Computed values

Q: What does MACE-MPA-0 (machine-learned potential) give for LaAlO₃ [Imma]?
A: The relative energy vs. the I4/mcm polymorph is -0.90 meV atom⁻¹.

Task: estimate the MS2 result for TlSe [P6₃/mmc] (NiAs-type starting geometry) (remark: doubtful: it includes the strain energy of another functional's geometry).
Answer: relative energy vs. the I4/mcm polymorph 48.49 meV atom⁻¹